Within r2SCAN, hexagonal Ce-Ni-Zn compound CeNi3Zn2 (P6/mmm) is found to have a formation energy of -0.3 eV per atom.
orthorhombic strontium samarium aluminum oxide SrSmAl3O7 (Cmm2) was studied in r2SCAN, where its formation energy equals -3.4 eV per atom.
Within HSE06, monoclinic indium tantalum oxide InTa3O9 (P2_1/m) is found to have a formation energy of -2.6 eV per atom.
Within r2SCAN+rVV10, tetragonal lithium beryllium arsenide LiBeAs (P4/nmm) is found to have a formation energy of -0.6 eV per atom.
Within LDA, Ti5Sn3 (P63/mcm) is found to have a formation energy of -0.4 eV per atom.
monoclinic niobium(V) oxide (C2/m) was studied in HSE06, where its formation energy equals -2.7 eV per atom. Experimentally, Nb2O5 (Ta2O5 type) has a formation enthalpy of -1904 kJ/mol (298 K).
Within r2SCAN, monoclinic calcium tungsten oxide Ca2WO5 (P2_1/c) is found to have a formation energy of -3.0 eV per atom.
rhombohedral lithium scandium oxide Li3ScO3 (R-3) was studied in r2SCAN+rVV10, where its formation energy equals -2.7 eV per atom.
Within r2SCAN, hexagonal ordered Sc1.5In0.5N (P6_3/mmc) is found to have a formation energy of -1.6 eV per atom.
monoclinic ordered Hf1.5Zr0.5N (C2/m) was studied in r2SCAN, where its formation energy equals -1.4 eV per atom.
Within r2SCAN, triclinic AgTi8O12(SO4)7 (P1) is found to have a formation energy of -2.0 eV per atom.
orthorhombic zinc tantalum nitride Zn2TaN3 (Cmc2_1) was studied in r2SCAN, where its formation energy equals -0.7 eV per atom.
L12 Pt3Ag was studied in r2SCAN, where its formation energy equals 0.0 eV per atom.
Within r2SCAN, tetragonal Dy-Nb-Ga compound DyNb2Ga4 (I4/mmm) is found to have a formation energy of -0.5 eV per atom.
tetragonal Fe-Pt compound Fe4Pt (I4/m) was studied in r2SCAN, where its formation energy equals -0.2 eV per atom.
Within r2SCAN, tetragonal Mn-Co-Al compound MnCo5Al2 (I4/mmm) is found to have a formation energy of -0.3 eV per atom.
Within r2SCAN+rVV10, monoclinic TaNb4Se2S2 (C2/m) is found to have a formation energy of -0.9 eV per atom.
Mg3IrO6 (R3) was studied in r2SCAN, where its formation energy equals -2.1 eV per atom.
Within r2SCAN, Sc3TaO6 (Ia-3) is found to have a formation energy of -3.4 eV per atom.
Within r2SCAN+U, trigonal CrThSbO6 (P-31c) is found to have a formation energy of -2.7 eV per atom.
orthorhombic U-Tc compound U2Tc (Cmmm) (spin-restricted) was studied in r2SCAN+rVV10, where its formation energy equals 0.1 eV per atom.
trigonal GeSiTe3 (P-31m) was studied in r2SCAN, where its formation energy equals -0.1 eV per atom.
Within r2SCAN+rVV10, hexagonal nickel bismuth antimonide Ni2BiSb (P-6m2) (spin-restricted) is found to have a formation energy of -0.1 eV per atom.
triclinic Nb48Si15Sb (P1) was studied in r2SCAN, where its formation energy equals -0.5 eV per atom.
Within r2SCAN+U, cubic lanthanum manganese vanadium oxide LaMn3V4O12 (Im-3) is found to have a formation energy of -2.6 eV per atom.
Within r2SCAN, Mn2GaAl (Pmmm) is found to have a formation energy of -0.3 eV per atom.
NaYNiWO6 (P21) was studied in r2SCAN, where its formation energy equals -2.5 eV per atom.
Within r2SCAN+rVV10, fluoborite (Mg3(BO3)F3) is found to have a formation energy of -3.4 eV per atom.
tetragonal sodium copper oxide NaCuO (I4/mmm) was studied in r2SCAN, where its formation energy equals -1.1 eV per atom.
SrSnO3 (P63/mmc) was studied in r2SCAN, where its formation energy equals -2.3 eV per atom.
Within r2SCAN, cubic ordered In1.5Ga0.5O3 (Ia-3) is found to have a formation energy of -1.9 eV per atom.
tetragonal Cu2FeSiSe4 (I-42m) was studied in r2SCAN, where its formation energy equals -0.4 eV per atom.